DFT results

## SrAu3 (R-3m)
DFT-PBEsol results
volume: 23.4 Å³ per atom

## MgZn6Te7 (R3m), +2.25% biaxial strain in the (11-20) plane
DFT-r2SCAN results
volume: 30.1 Å³ per atom

## lead iron tantalate (Pb₂FeTaO₆) (P4/mmm), under biaxial strain of -1.2% in the (110) plane
DFT-r2SCAN results
remark: not the ground state
volume: 12.7 Å³ per atom

## AgCdPd₂ (Fm3̄m)
rSCAN results
volume: 16.5 Å³ per atom

## TiPdSi2 (P4/mmm), +2% biaxial strain in the (001) plane
MACE-MPA-0 (machine-learned potential) results
volume: 14.1 Å³ per atom

## PdPt₄ (C2/m), uniaxial [010] strain of +1%
SevenNet-l3i5 (machine-learned potential) results
volume: 15.7 Å³ per atom

## CsOS₂V₂ (P4/mmm)
r²SCAN+D3(BJ)-ATM results
volume: 19.6 Å³ per atom

## Ag₂CuIn₄ (C2/m), P = 1 GPa
DFT-r2SCAN results
volume: 20.9 Å³ per atom